Simulation summary

Calculations on a (110) film of ZrCu2In (about 9 Å thick, with Au for the outermost Cu) with GGA-PBEsol yield a vacuum work function of 4.9 eV.

Calculations on the (001) surface of Au8CuIn2 (Immm) (17.7 Å film) with HISS yield a vacuum work function of 4.5 eV.

With r2SCAN+SOC, we obtain for the (110) face of Hf3RuZn2 (P4/mmm) (9.1 Å slab) a vacuum work function of 4.4 eV.

Calculations on the (010) face of lithium platinate (C2/m) (9.0 Å slab) with r2SCAN+rVV10 yield a vacuum work function of 5.3 eV.

Calculations on the (110) face of Zr8N2O3 (C2/m) (5.5 Å slab) with HSE06 hybrid DFT yield a vacuum work function of 3.2 eV.

With optB88-vdW, we obtain for the (11-20) surface of IrZnIn2 (P63/mmc) (11.1 Å film) a vacuum work function of 4.3 eV.

Calculations on the (11-20) face of Zr4C3P (R-3m) (6.7 Å slab) with HSE06 hybrid DFT yield a vacuum work function of 3.2 eV.

With HISS+SOC, we obtain for the (110) face of VMo (Pm-3m) (12.9 Å slab) a vacuum work function of 4.7 eV.

Calculations on the (11-20) surface of Co2NiCu (R3m) (6.2 Å film) with HSE06 hybrid DFT yield a vacuum work function of 4.1 eV.

With GGA-PBEsol, we obtain for the (110) surface of ZrIrCoZn (F-43m) (4.3 Å film) a vacuum work function of 4.0 eV.

Calculations on the (11-20) surface of LaZnSi (P-6m2) (23.0 Å film) with r2SCAN meta-GGA yield a vacuum work function of 3.4 eV.

With r2SCAN meta-GGA, we obtain for the (11-20) face of Ca2Zn2SiGe (P-6m2) (6.3 Å slab) a vacuum work function of 4.1 eV.